1. C₁₆H₁₂N₂O₄PbS (space group No. 2): r2SCAN+rVV10 stiffness matrix element C24 1.2 GPa, stiffness matrix element C25 -1.2 GPa, stiffness matrix element C26 -5.3 GPa, stiffness matrix element C34 -1.9 GPa, stiffness matrix element C35 -0.1 GPa, stiffness matrix element C36 -2.7 GPa
2. C₉H₄OF₄ (space group No. 1): r2SCAN+rVV10 stiffness matrix element C45 1.4 GPa, stiffness matrix element C46 -0.1 GPa, stiffness matrix element C56 0.3 GPa
3. beta-GeSe₂ (space group No. 14): r2SCAN+rVV10 stiffness matrix element C46 -0.9 GPa
4. ScTiO₃ (space group No. 148): r2SCAN+U stiffness matrix element C15 17.0 GPa